{"compound": "FeNiSi2", "space_group": "P21", "system": "(100) surface", "method": "DFT (r2SCAN)", "surface energy γ [J/m2]": 1.68}
{"compound": "Ag2PdO3(13-1)", "space_group": "Cm", "method": "DFT (r2SCAN)", "remark": "may be polar", "surface energy γ [J/m2]": 0.81}
{"compound": "CsNi2CoO6(0001)", "space_group": "P-31m", "system": "non-spin-polarized", "method": "r2SCAN+U+rVV10", "surface energy γ [J/m2]": 0.49}
{"compound": "LiCuF4(110)", "space_group": "I4/mcm", "method": "DFT (r2SCAN)", "surface energy γ [J/m2]": 0.33}
{"compound": "K2Be2Si3O9(001)", "space_group": "P21/c", "method": "DFT (r2SCAN)", "surface energy γ [J/m2]": 0.52}
{"compound": "Ti4PdB6(0001)", "space_group": "P-6m2", "method": "DFT (r2SCAN)", "surface energy γ [J/m2]": 1.77}
{"compound": "KAg3Au2", "space_group": "P6/mmm", "system": "(11-21) surface", "method": "DFT (r2SCAN)", "surface energy γ [J/m2]": 0.72}
{"compound": "(C2H6)(CH4)(HCl)2(PBrF2)", "space_group": "P1", "system": "(11-1) surface", "method": "r2SCAN+rVV10", "surface energy γ [J/m2]": 0.08}
{"compound": "MoRuP2", "space_group": "P63/mmc", "system": "(11-28) surface", "method": "DFT (r2SCAN)", "surface energy γ [J/m2]": 1.60}
{"compound": "La2BiTe3(110)", "space_group": "P-4m2", "method": "r2SCAN+rVV10", "surface energy γ [J/m2]": 0.68}
{"compound": "Zr9S(011)", "space_group": "Fddd", "method": "DFT (r2SCAN)", "surface energy γ [J/m2]": 1.53}
{"compound": "BeSi2S(10-14)", "space_group": "R3m", "method": "DFT (r2SCAN)", "surface energy γ [J/m2]": 1.08}
{"compound": "Ti5Pt3(10-12)", "space_group": "P63/mcm", "method": "DFT-PBEsol", "surface energy γ [J/m2]": 2.05}
{"compound": "Ti2PoO6", "space_group": "Pnma", "system": "(010) surface", "method": "DFT (r2SCAN)", "surface energy γ [J/m2]": 0.76}
{"compound": "TiW3", "space_group": "Immm", "system": "(001) surface", "method": "DFT (r2SCAN)", "surface energy γ [J/m2]": 3.18}
{"compound": "KSr2Ir", "space_group": "R-3m", "system": "(0001) surface, another cut", "method": "r2SCAN+rVV10", "surface energy γ [J/m2]": 0.25}